Calculated properties

Within HSE06 on r2SCAN geometries, the nearest metal to an H on metal at interstitial H (charge -1) in a-In-Ga-O (cation ratio In:Ga = 2:1) (remark: such values missed their lab check, which had only other elements; a learned potential made the glass; some sites include a lasting rearrangement of the glass; most sites probably have a lower form) is found to have an average absolute ¹¹⁵In quadrupole coupling constant C_Q over 6 sites occupied by In of 233 MHz, a minimum magnitude of the ¹¹⁵In quadrupolar coupling constant C_Q over 6 In sites of 126 MHz, a ¹¹⁵In nuclear quadrupole coupling constant C_Q (absolute value, maximum over 6 indium sites) of 401 MHz and a standard deviation (1σ) of the magnitude of the ¹¹⁵In quadrupolar coupling constant C_Q over 6 In sites of 105 MHz.